Simulation summary

Calculations on a single zinc adatom on a bare InP(110) surface with r²SCAN+rVV10 yield a distance to the nearest P atom (at the easiest hop's saddle) of 2.52 Å, a height above the clean surface's outermost atom (at the easiest hop's saddle) of 0.63 Å, a Bader charge (at the easiest hop's saddle) of 0.11 e and a magnitude of its Hirshfeld spin moment (at the easiest hop's saddle) of 0.00 μB.

With LC-ωPBE-D3(BJ)/SMD//B3LYP-D4, we obtain for the aqueous cleavage of the Sn-O bond of Sn(CH3)(OH)2-OSn(OH)2CH3 (a cluster model of a tin-oxo resist) by H2O2 (keeping its O-O bond) (3 further explicit waters, etchant at 1 mol/L, a path on which the metal first binds the new group) (remark: this method missed its lab check; includes the metal's uptake of water; the metal may hold too few waters; forms with a further bridge, which can be much lower, were left out) a Gibbs energy of the product complex relative to the separated reactants (25 °C) of 0.7 kJ/mol.

Calculations on C on the N site next to S on the N site in w-AlN (charge 0, atom: C with 4 Al at 1.87 to 1.89 Å, part of the defect) with r²SCAN yield a Bader charge of C (ground state) of -2.93 e.

With r²SCAN, we obtain for the S_C defect near the polar-face SiO<sub>2</sub>/4H-SiC interface (1.2 Å into the 4H-SiC from interface 1, the Si face, (0001), of 4H-SiC against SiO2, at a site bonded to 4 Si, Fermi level at the VBM of 4H-SiC, against orthorhombic S8 and graphite) (remark: one site in one model; not checked against measurements) a formation energy (charge +2) of -0.67 eV, a formation energy (charge +1) of 1.41 eV and a formation energy (charge 0) of 3.56 eV.

Calculations on a single niobium adatom on a bare MgO(100) surface (unreacted on the surface) with rev-vdW-DF2 (remark: the same calculation in r2SCAN+rVV10 missed its lab check; the program warned about an electronic state) yield a binding energy against the free atom (positive if bound) of 1.65 eV.

With PBEsol ΔSCF on r²SCAN+rVV10 geometries, we obtain for an N atom (in C11H24N3Zr; bonded to 2 C and Zr; N-C 1.45 Å, N-Zr 2.11 Å) of reacted ZrCp(NMe2)3 (turned into C11H24N3Zr (with H from the slab, on O)) on β-Si<sub>3</sub>N<sub>4</sub>(0001) surface with 6.0 OH and 6.0 NH groups per nm² (coverage 0.67 × 10¹⁴ cm⁻²) (remark: not checked against measurements; the surface is metastable, as it has a lower form; other products may be lower) a core-level N 1s binding-energy shift (relative to N bonded to 2 C and Zr in gaseous ZrCp(NMe2)3, a mean over 3 such atoms) of -0.22 eV.

With r²SCAN+rVV10//rev-vdW-DF2, we obtain for N2 adsorbed on Al/Ru-terminated RuAl(110) (remark: the same calculation in rev-vdW-DF2 missed its lab check; the slab's lower magnetic state isn't used) an adsorption energy (negative if bound) of -0.99 eV and a formation energy (against NH3(g) and H2(g)) of 1.00 eV.

Calculations on the gas-phase dissociation MoCl(NCMe)2 → MoCl(NCMe) + MeCN (NCMe: acetonitrile) with ωB97M-V//ωB97X-D3(BJ) (remark: not checked against measurements; a ground state's spin is unsure) yield a bond dissociation energy at 0 K of 1.74 eV.

With PBEsol ΔSCF on r²SCAN+rVV10 geometries, we obtain for an N atom (bonded to 2 C and Zr; one of 3 alike) of intact adsorbed Zr(NMe2)4 on Si(100)-(2×1), with one F on each dimer atom (coverage 0.85 per nm²) (remark: not checked against measurements; at best metastable, as a reacted form is lower) a core-level N 1s binding-energy shift (relative to N bonded to 2 C and Zr in gaseous Zr(NMe2)4) of 0.77 eV.

With rev-vdW-DF2 on r²SCAN+rVV10 geometries, we obtain for the reaction W-O + HCl → W-Cl + H-O of one molecule with one W-O bond in amorphous WO3 (at one 1.76 Å bond picked for a low product, with the attacked W bonded to 5 O, and the leaving O to 2 W at an angle of 126° to the bond) (remark: the same calculation in r2SCAN+rVV10 missed its lab check on reaction energies; a learned potential made the glass; its cells are open ones, with large voids; the search is unsure in glasses with a metal; the molecule splits at another bond first) a reaction energy (from the free gas and the empty glass, negative if favourable) of -1.15 eV.

With r²SCAN+rVV10, we obtain for the band of the symmetric Al-C stretch of CH3 bonded to Al (3 modes per cell) at the reacting site after the step O-SiMe3* + Al2Me6 → O-Al2Me5* + SiMe4 (earlier: SiMe3(NMe2) binds at O-H and loses NMe2 as HNMe2) on hydroxylated α-Al2O3(0001), with 15.3 bridging OH per nm² (1.4 nm² cell) (remark: the product may have lower forms; less sure, as it couples to atoms that were held) a share of the named motion in the band of 44 %.

With ωB97M-V/SMD//B3LYP-D4, we obtain for the aqueous-phase reaction of Si(OH)F<sub>2</sub>-OH with H<sub>3</sub>PO<sub>4</sub> and H<sub>3</sub>O⁺ that breaks the Si–O bond (with 3 extra water molecules treated explicitly, 1 mol L⁻¹ preassembled etchant, via an associative pathway) (remark: this method missed its lab check) a Gibbs energy barrier at 25 °C (largest rise from the reactants or any minimum reached first) of 45.4 kJ/mol and a log10 of the Eyring rate per bond in s⁻¹ (25 °C, 1 mol/L of preassociated etchant) of 4.8.

With HSE06 on r²SCAN geometries, we obtain for an In atom (bonded to 5 O at 2.02 to 2.22 Å) in amorphous In-Ga-O with In:Ga = 2:1 (no defects, quench #7) (remark: such values missed their lab check, which had only other elements; a learned potential made the glass) a quadrupole coupling C_Q of ¹¹⁵In of 337 MHz.

Calculations on a Si atom (bonded to 3 O at 1.63 to 1.64 Å and 1 Si at 2.32 Å; bonded to the added O; 0.3 Å into the Si from the interface) at a regular Si-Si bond with added O (charge 0; 1.5 Å into the Si from the interface) in a stack of SiO<sub>2</sub>/Si(001) stack (structure 3) with r²SCAN ΔSCF on HSE06 geometries (remark: atoms' shifts narrowly missed their lab check; one small model of the interface; the frozen core made Si's shifts 12% too large in test molecules) yield a core-level Si 2p binding-energy shift (relative to the mean line inside the Si without the defect) of 2.72 eV.

Calculations on gaseous IrO (name: iridium monoxide) with G0W0@ωB97X-D3(BJ)//ωB97X-D3(BJ) (remark: not checked against measurements; a ground state's spin is unsure) yield a binding energy of occupied level 7 (counted from the highest, with levels of like energy grouped) of 14.3 eV, a binding energy of occupied level 8 (counted from the highest, with levels of like energy grouped) of 14.7 eV, a binding energy of occupied level 9 (counted from the highest, with levels of like energy grouped) of 27.9 eV and a binding energy of occupied level 10 (counted from the highest, with levels of like energy grouped) of 29.5 eV.

Calculations on the band of the antisymmetric deformation of CH3 bonded to N (the lower in wavenumber of 2 such; 2 modes per cell) at the reacting site after the step Ti(NMe2)4 → Ti(NMe2)3* + NMe2* on bare Ru(0001) (1.0 nm² cell) with rev-vdW-DF2 (remark: not checked against measurements; the product may have lower forms) yield an infrared intensity (per cell, field normal to the surface) of 0.5 km/mol.

With PBE0-D3(BJ)//ωB97X-D3(BJ), we obtain for the bimolecular gas-phase abstraction step GeH<sub>3</sub> + TaF<sub>5</sub> → GeH<sub>3</sub>F + TaF<sub>4</sub> (remark: the same calculation in ωB97M-V missed its lab check on transition metals' reaction enthalpies; strong spin-orbit coupling is left out) a reaction enthalpy at 298 K of 48.3 kJ/mol.

With r²SCAN+rVV10, we obtain for a wurtzite AlN(0001) thin-film capacitor with its top and bottom Cr(111) electrodes shorted together (8 cation planes thick, bcc Cr strained to fit the film, abrupt single-domain model, planes counted from the interface that the polarization points away from) (remark: not checked against measurements; an electrode reconstructed) a mean cation Bader charge in cation plane 7 of 2.39 e and a mean cation Bader charge in cation plane 8 of 2.05 e.

Calculations on the reaction 1/2 Cl2(g) → Cl(surface) on Cl/Pd(111) with 15.3 Cl atoms nm⁻² adsorbed on the originally clean surface (0.79 nm² supercell) with r²SCAN+rVV10 (remark: this method missed its lab check; a rebuilt layer, which a real surface needn't reach; its electronic state is in doubt; r2SCAN+rVV10's magnetism here may be an artefact) yield a mean reaction energy (from zero up to this coverage) of -1.28 eV and a mean reaction energy (from 11.5 per nm² up to this coverage) of -0.74 eV.

Calculations on a bilayer of GaSe-type Ga2SSe (Se-Ga-Ga-S from the bottom) on HfS2 in AbC BccB stacking (atomic planes listed from the bottom, A/B/C for anions, layers strained to share one in-plane unit cell) with HSE06-D3(BJ) on r²SCAN+rVV10 geometries (remark: not checked against measurements) yield an electrostatic potential step (vacuum above minus below) of -211.1 mV.

Calculations on the CH<sub>3</sub>CH<sub>2</sub>CH<sub>2</sub>CH<sub>3</sub>/Rh(100) adsorption system with detailed balance with unit sticking on optB88-vdW//rev-vdW-DF2 (remark: the same calculation in rev-vdW-DF2 missed its lab check on binding energies) yield a log10 of the desorption rate constant in s⁻¹ (200 °C) of 8.8, a log10 of the desorption rate constant in s⁻¹ (300 °C) of 9.9 and a log10 of the desorption rate constant in s⁻¹ (400 °C) of 10.7.

With r²SCAN+rVV10//rev-vdW-DF2, we obtain for the elementary step Ir(CH<sub>2</sub>CHCHCH<sub>2</sub>)* + * → Ir* + CH<sub>2</sub>CHCHCH<sub>2</sub>* on Ir(100) (remark: the same calculation in rev-vdW-DF2 missed its lab check) an activation barrier from the adsorbed reactant of 1.03 eV.

With r²SCAN, we obtain for interstitial oxygen in amorphous indium zinc oxide (In:Zn = 1:1) (at a site where it rests at charge 0 as a peroxide ion, with O bonded to Zn at 1.99 Å, Zn at 2.16 Å, In at 2.21 Å, and O bonded to Zn at 2.12 Å, Zn at 2.19 Å, In at 2.30 Å) (remark: a learned potential made the glass; not checked against measurements, and a related check on crystals missed; a single hole may be bound too weakly; one site in one model; includes a lasting rearrangement of the glass) a transition level below conduction band (0/-1) of 0.32 eV, a transition level below conduction band (-1/-2) of 0.56 eV and a transition level above valence band (-1/-2) of 0.43 eV.

Calculations on an F atom (bonded to S; one of 5 alike) of intact adsorbed SF6 on bare monoclinic-phase HfO<sub>2</sub> (001) substrate (coverage 0.95 × 10¹⁴ cm⁻²) with HSE06 ΔSCF on r²SCAN+rVV10 geometries (remark: its lab check passed, but had no case like this; the surface is metastable, as it has a lower form; less sure, as electrons probably drifted into a level that the hole pulls down) yield a core-level F 1s binding energy (from the vacuum level of the adsorbate-free surface, calibrated to one measured line) of 694.64 eV.

Calculations on a silicon vacancy near the interface of silicon pseudomorphic to Si<sub>0.75</sub>Ge<sub>0.25</sub>(001) (z = 7.6 Å into Si<sub>0.75</sub>Ge<sub>0.25</sub>, with z = 0 at interface 1, site surrounded by 1 Ge and 3 Si nearest neighbours) with r²SCAN (remark: one site in one model; one charge is only metastable; the same calculation in HSE06 missed its lab check) yield a transition level above valence band of Si0.75Ge0.25 (+2/+1) of -0.20 eV.

With LDA on r²SCAN+rVV10 geometries, we obtain for an unsupported (0001) nanosheet of 6 cation layers taken from the wurtzite polymorph of ZnO (P6_3mc) (2×2 lateral cell of 36 Å², positive face decorated with OH⁻ and negative face with H⁺, 3 per face per cell) (remark: not checked against measurements; unsure, as the film's gap is nearly or fully closed in r2SCAN+rVV10; includes the effect of the field from its faces' net charge; the bare film is only metastable) an energy change from the bare film (per pair of charges put on the faces, taking up H2O, negative if favorable) of -1.370 eV.

Calculations on a Ga atom (bonded to 5 O; to 4 O without the defect; 2.76 Å from the defect) at interstitial H (charge -1; as H on metal; nearest metals In at 1.8 Å, Ga at 2.0 Å, Zn at 2.0 Å, Ga at 2.8 Å and Ga at 3.1 Å) in amorphous multicomponent oxide with In, Ga and Zn cations in a mole ratio of 3:2:1 with r²SCAN (remark: not checked against measurements; a learned potential made the glass; usually not the lowest form at this charge; without the cell's charged background, about 0.2 eV higher per unit of positive charge; with the core hole its sign may differ) yield an initial-state Ga 1s binding-energy shift (relative to its element's mean in the defect-free film) of 0.41 eV and an initial-state Ga 1s binding-energy shift (relative to the same atom without the defect) of 0.00 eV.

Calculations on the 11 O atoms (those within 4 Å of the defect) at interstitial H (charge -1; as H on metal; nearest metals Zn at 1.7 Å, Zn at 1.7 Å, Zn at 2.6 Å, Zn at 2.7 Å and Zn at 3.0 Å) in amorphous multicomponent oxide with In, Ga and Zn cations in a mole ratio of 2:1:3 with r²SCAN (remark: not checked against measurements; a learned potential made the glass; usually not the lowest form at this charge; includes a lasting rearrangement of the glass; without the cell's charged background, about 0.2 eV higher per unit of positive charge) yield a mean initial-state O 1s binding-energy shift (relative to the same atoms without the defect) of -0.13 eV.

Calculations on Zr(CH3O)(MeCp)2(CH3) adsorbed on Al-terminated D023-ZrAl3(110) with detailed balance with unit sticking on r²SCAN+rVV10//rev-vdW-DF2 (remark: the same calculation in rev-vdW-DF2 missed its lab check on binding energies) yield a log10 of the desorption rate constant in s⁻¹ (200 °C) of 5.7, a log10 of the desorption rate constant in s⁻¹ (300 °C) of 8.2 and a log10 of the desorption rate constant in s⁻¹ (400 °C) of 9.9.

Calculations on an oxygen divacancy in β-Ga<sub>2</sub>O<sub>3</sub> (charge +1, spin 1/2, on the O site with 3 Ga at a mean 1.91 Å and the O site with 3 Ga at a mean 1.87 Å, about C1 symmetry, nucleus: Ga with 4 O at 1.83 to 1.91 Å, 5.79 Å from the atom with the most spin) with DD-PBE0 on HSE06 geometries (remark: this charge is never the stable one) yield a quadrupole coupling eQVzz/h of ⁶⁹Ga of 22.8 MHz and a net spin on the atom (in its Voronoi cell) of 0.004 electrons.

With LAK on r²SCAN geometries, we obtain for an O atom (bonded to 1 In and 2 Ga; to 2 In and 1 Ga without the defect; 3.46 Å from the defect) at interstitial H (charge -1; as a hydroxyl; nearest metals Ga at 2.4 Å, In at 2.6 Å, Ga at 2.6 Å, Ga at 2.9 Å and In at 3.2 Å) in amorphous In-Ga-O with In:Ga = 1:5 (remark: such values missed their lab check; a learned potential made the glass; metals trap two of the electrons, and in HSE06 such forms are almost never as stable as charge +1; includes a lasting rearrangement of the glass) a quadrupole coupling C_Q of ¹⁷O of 3.33 MHz.

Calculations on Ru at the coherent interface of Rh(111) with Ru(0001) (one solute atom per 0.75 nm², matched at 1:1 surface cells, rotated by 0°, Ru strained by -0.6% and -0.6%) with RPBE (remark: the same calculation in r2SCAN missed its lab check; an idealized interface, with no sites tried inside the Ru; the conductor would break within itself first) yield a Rice-Wang change in the work of separation per solute atom (negative if embrittling) (solute on the Rh fracture surface) of -0.10 eV.